SrPtZn (Pnma), (010) surface, 8.9 Å film by GGA-PBEsol (remark: doubtful) => electronic density of states near the Fermi level (within about 0.2 eV) 0.391 states/eV per atom
YbCuAs2 (P4/nmm) by OFR2 => electronic density of states near the Fermi level (within about 0.2 eV) 0.258 states/eV per atom
HfNi6Ge6 (No. 191), (10-11) face, 7.6 Å thin film by HSE => electronic density of states near the Fermi level (within about 0.2 eV) 0.457 states/eV per atom
Nb2TiSe6 (C2/m) by rVV10 => electronic density of states near the Fermi level (within about 0.2 eV) 0.629 states/eV per atom, polycrystalline shear modulus in the Voigt-Reuss-Hill approximation 25.68 GPa, polycrystalline Young's modulus (Hill) 64.12 GPa, νH 0.248